First-principles data

| Compound | Space group | System | Theory | Remark | Result |
|---|---|---|---|---|---|
| CsReCl₆ | R-3 | (11-20) slab, t_film = 4.7 Å | HSE12s | - | total magnetic moment per atom 0.25 μB/atom |
| rhombohedral BaBiO₃ | - | point defect As_O, 1 out of 18 | SevenNet-l3i5 (machine-learned potential) | doubtful: the cells may differ in a second way, such as a distortion that only some of them made, so their differences needn't come from the stated change | ΔE_sub 1.08 eV |
| Cs₂KCrBr₆ | Fm-3m | (1 1 0) slab, t_film = 11.8 Å | HSE12 | - | calculated bandgap energy 3.05 eV |
| Ge₂Mg₂SeS₂Te | Cm | - | LDA | doubtful: it includes the strain energy of another functional's geometry | excess enthalpy over a mechanical mixture of Cm Ge₂Mg₂S₃Te and Cm Ge₂Mg₂Se₃Te -0.097 meV atom⁻¹ |
| GeSi₂ | I4₁/amd | (1 1 0) slab, hydrogen-terminated film, 5.5 Å thick | r2SCAN | doubtful: the cells may differ in a second way, such as a distortion that only some of them made, so their differences needn't come from the stated change | conduction band minimum below the vacuum level 3.28 eV |
| ScPtAg | P2₁/m | - | r²SCAN+D3(BJ)+SOC | - | electronic DOS in a window of about ±0.4 eV centered on the Fermi energy 0.469 states/eV per atom |
| RuPt₂NiAl₄ | I4/mmm | point defect Ni_Ru⁰, 32-site supercell | HSE06 | - | electronic DOS in a window of about ±0.4 eV centered on the Fermi energy 0.274 states/eV per atom |
| β-WP₂ | - | point defect Au_W, 1 out of 12 | MACE-MPA-0 (machine-learned potential) | - | ΔE_sub 3.32 eV |